We ran ωB97X-D3(BJ) on the reaction of In(CH3)3 with H2O2 to form In(CH3)2(OOH) and CH4 in the gas phase and found that its activation entropy at 298 K and 1 bar (from separated reactants, singlet path) is -159.4 J/(mol K) and its zero-point contribution to the activation enthalpy (from separated reactants, singlet path) is -4.4 kJ/mol.
We ran ωB97X-D3(BJ) on the gas-phase formation of RhClF5 and TiCl3F from RhF6 and TiCl4 via ligand exchange and found that its activation entropy at 298 K and 1 bar (from separated reactants, quartet path) is -139.1 J/(mol K) and its zero-point contribution to the activation enthalpy (from separated reactants, quartet path) is -0.3 kJ/mol.
We ran ωB97X-D3(BJ) on the gas-phase protolysis Ga(C2H5)F2 + HF → GaF3 + C2H6 and found that its activation entropy at 298 K and 1 bar (from separated reactants, singlet path) is -142.3 J/(mol K) and its zero-point contribution to the activation enthalpy (from separated reactants, singlet path) is -1.9 kJ/mol.
When the gas-phase protolysis Pt(CH3)3Cp + HCOOH → Pt(HCOO)(CH3)3 + CpH is calculated with ωB97X-D3(BJ), the activation entropy at 298 K and 1 bar (from separated reactants, singlet path) is -189.2 J/(mol K) and the zero-point contribution to the activation enthalpy (from separated reactants, singlet path) is -8.7 kJ/mol.
When the gas-phase reaction MoCp2 + C6H5OH → MoH(OC6H5)Cp2 (second reactant: a molecular model of a phenolic hydroxyl; surface modeled: an oxidised carbon mask, or a resist) is calculated with ωB97X-D3(BJ), the activation entropy at 298 K and 1 bar (from separated reactants, triplet path) is -173.5 J/(mol K) and the zero-point contribution to the activation enthalpy (from separated reactants, triplet path) is -6.1 kJ/mol.
When the reaction of Hf(CH3O)3(NH2) with NH3 to form Hf(CH3O)2(NH2)2 and CH3OH in the gas phase is calculated with ωB97X-D3(BJ), the activation entropy at 298 K and 1 bar (from separated reactants, singlet path) is -171.6 J/(mol K) and the zero-point contribution to the activation enthalpy (from separated reactants, singlet path) is 0.3 kJ/mol.